Calculated properties

At the SevenNet-0 (machine-learned potential) level, RhPtFeGe in #216 shows a ΔHf of -0.30 eV atom⁻¹.